Computed values

| Formula | System | Method | Remark | Result |
|---|---|---|---|---|
| amorphous In-Zn oxide (In:Zn = 5:1) | O atom (bonded to 4 In; 3.50 Å from the defect) at interstitial H (charge -1; as H on metal; nearest metals In at 1.9 Å, In at 2.0 Å, In at 2.2 Å, In at 3.2 Å and Zn at 3.3 Å) | HSE06 on r²SCAN geometries | such values missed their lab check; a learned potential made the glass; usually not the lowest form at this charge | NQCC C_Q for ¹⁷O -1.67 MHz |
| gas-phase dissociation 1,4-C6H4(NH2)2⁺ → C6H6N⁺ (SMILES Nc1cc[c]cc1) + NH2 | parent molecule: 1,4-diaminobenzene | ωB97M-V//ωB97X-D3(BJ) | not checked against measurements | dissociation energy at 0 K 5.41 eV |